DFT results

| Compound | Case | Functional | Remark | Result |
|---|---|---|---|---|
| hydroxylated monoclinic HfO2(-111) with 2.3 × 10¹⁴ terminal and 2.3 × 10¹⁴ bridging OH cm⁻², after adsorbing 3.1 × 10¹⁴ HF cm⁻² | removal of one surface atom as HfF4(g), 1.31 nm² cell | r2SCAN+rVV10 | not checked against measurements; an upper bound | energy cost of removal at the easiest site found, with any ligands abstracted from the surface 8.03 eV |
| 3C-silicon carbide | interstitial Sn (Sn_i) diffusion, path: the lowest for long-range travel, charge +4 | hybrid DFT (HSE06) | a rival form or path lies close; not checked against measurements | lowest principal value of the elastic dipole difference, saddle point minus orientation-averaged ground state (positive = expansive) -9.5 eV; middle principal value of the elastic dipole difference between the transition state and the orientational average of the ground state, positive for expansion -2.8 eV; largest principal value of the saddle-point elastic dipole tensor relative to the orientationally averaged ground-state dipole tensor (positive for lattice expansion) 20.4 eV |
| the aqueous cleavage of the Sn-O bond of Sn(OH)3-OIn(OH)2(H2O) (a cluster model of an oxide of In, Ga, Zn or Sn, such as IGZO or ITO) by F⁻ | 3 further explicit waters, etchant at 1 mol/L, a path on which the metal first binds the new group | ωB97M-V/C-PCM//B3LYP-D4 | this method missed its lab check; the change with temperature is unreliable; the metal has fewer neighbors than in many solids, so may react far more easily than its film; the metal may hold too few waters; ωB97M-V's barriers on metals are below measured ones; forms with a further bridge, which can be much lower, were left out | log₁₀(k_TST/s⁻¹) per bond (80 °C, [etchant] = 1 M) 5.9 |
| gaseous MoBr3I | - | ωB97X-D3(BJ) | - | total dipole moment 0.32 D |
| H* on clean β-Si3N4(0001) | coverage 0.67 per nm² | r2SCAN+rVV10 | not checked against measurements; the surface is metastable, as it has a lower form | adsorption energy (negative if bound) -3.40 eV; Ead referenced to 0.5 H2 -1.06 eV |
| electron-induced dipolar dissociation (DD) of an isolated P(CF3) molecule into [CF3]⁺ and P⁻ | - | CCSD(T)//ωB97X-D3(BJ) | not checked against measurements | 0 K thermochemical limit for the reaction 10.90 eV |
| amorphous phase of In-Ga-Zn-O with 3:2:1 cation stoichiometry | Ga atom (neighbours O at 1.81, 1.85, 1.90 and 1.90 Å; nearest metal In at 2.95 Å; 3.76 Å from the defect) at an O vacancy (charge +2; the missing O was bonded to 2 In and 2 Ga; nearest metals In at 2.2 Å, Ga at 2.2 Å, Ga at 2.3 Å, In at 2.4 Å and In at 3.0 Å) | LAK on r2SCAN geometries | such values missed their lab check; a learned potential made the glass; includes a lasting rearrangement of the glass | C_Q(⁷¹Ga) 19.2 MHz; asymmetry ηQ of the quadrupole coupling tensor 0.29 |
| adsorbate-free Al(111) | C atom (bonded to 3 H and C) of intact adsorbed acetic acid, coverage 0.91 per nm² | r2SCAN ΔSCF on r2SCAN+rVV10 geometries | not checked against measurements | chemical shift of the carbon 1s binding energy relative to C with 3 H and one C as neighbours in AcOH vapour after adding the work function of the surface without adsorbate -2.40 eV; initial-state part of the C 1s XPS chemical shift relative to carbon with 3 H and one C as bonded neighbors in AcOH vapor (work function of the surface before adsorption added) -0.19 eV; core-hole relaxation part of the work-function-corrected ΔEB(C 1s) w.r.t. C attached to 3 H and C in gas-phase AcOH (adsorbate-free surface's φ added) -2.21 eV |
| bare TiN (100) substrate | C atom (in C3H9Si; bonded to 3 H and Si; one of 3 alike) of the adsorbed product of the step SiMe3(NMe2) → SiMe3* + NMe2*, coverage 0.86 per nm² | r2SCAN ΔSCF on r2SCAN+rVV10 geometries | not checked against measurements; the product may have lower forms | C 1s core-electron binding-energy shift excluding final-state screening, relative to C coordinated by 3 H and Si in gas-phase SiMe₃(NMe₂), once the work function of the surface without adsorbates is added 0.45 eV |
| second intermediate in the aqueous cleavage of the Si-O bond of Si(OH)2F-OSi(OH)3 (a cluster model of SiO2) by water (helped by H2SO4) | 3 further explicit waters, etchant at 1 mol/L, its parts already together, associative path; at this point: adduct | B3LYP-D4/C-PCM | - | Si(central)–O(leaving) bond length 1.764 Å |
| free-standing Hf0.5Zr0.5O2 slab (parent phase: monoclinic P21/c, orientation: (100), cation layers: 6) | Hf and Zr in alternate planes, with 2 × (O replaced by NH) on each face per 27 Å² cell | r2SCAN+rVV10 | not checked against measurements | effective coordination number (ECN) in cation layer 1 from the surface, top and bottom averaged 5.7; effective coordination number (ECN) in cation layer 2 from the surface, top and bottom averaged 6.6; effective coordination number (ECN) in cation layer 3 from the surface, top and bottom averaged 6.8 |
| amorphous phase of In-Ga-Zn-O with 2:2:1 cation stoichiometry | Zn atom (bonded to 4 O at 1.98 to 2.09 Å), defect-free, quenched sample 8 | r2SCAN with semicore states | such values missed their lab check; a learned potential made the glass | ⁶⁷Zn C_Q 17.1 MHz |
| amorphous indium-gallium oxide (2:1 In:Ga) | O atom (bonded to 4 In at 2.08 to 2.28 Å), defect-free, quenched sample 1 | LAK on r2SCAN geometries | such values missed their lab check; a learned potential made the glass | C_Q (e²qQ/h) of ¹⁷O -2.26 MHz |
| CHCCHCC* dissociation to CCCHCC* + H* on the NiAl(110) surface exposing both Al and Ni | - | optB88-vdW//rev-vdW-DF2 | not checked against measurements | surface reaction energy ΔE, each adsorbate in its own cell 0.33 eV |
| (01-12) InF3 | top In atom (originally bonded to 6 F) carrying 2 OCH3 (the surface has 2 F fewer), 1.17 nm² cell | r2SCAN+rVV10 | - | Bader charge q of the indium atom 2.16 e; net Bader charge of all ligands -1.23 e; outward atomic displacement of In 0.01 Å; shortest indium–surface bond length 2.08 Å; number of surface bonds retained by the In atom 4 |
| 5-layer stack of WSe2 in AbA BcB AbA BcB CbC stacking | sites lettered from the bottom, anions in capitals | r2SCAN+rVV10 | not checked against measurements | average electrostatic potential at the atoms of layer 5 relative to those of layer 4 (layers numbered from the bottom) -8.0 mV; areal density of electrons transferred upward from layer 4 to layer 5 0.08 ×10¹² cm⁻² |